HSE06 (relaxed in HSE06) predicts that H_i in a-In-Ga-Zn-O (In:Ga:Zn = 2:1:1) (remark: a learned potential made the glass; the activation energy is too high, to judge by measurements) has a standard deviation over samples of the long-range migration barrier from the deepest site (charge +1) of 0.18 eV.